{"compound": "BaZnGa3", "space_group": "I-4m2", "method": "r2SCAN", "color coordinate L*": 80, "CIELAB a* (+ red, − green)": -2, "colour coordinate b*": -1, "chroma (C*_ab)": 2}